Computed values

Crystal; Method; Remark; Harmonic free energy of adsorption at 10 Pa (200 °C) [eV]; Harmonic free energy of adsorption at 10 Pa (300 °C) [eV]; Harmonic free energy of adsorption at 10 Pa (400 °C) [eV]
cyclo[C(CHCH3)CHCHCHCH] adsorbed on Mo(110); RPBE//rev-vdW-DF2; the same calculation in rev-vdW-DF2 missed its lab check on binding energies; -0.44; -0.14; 0.16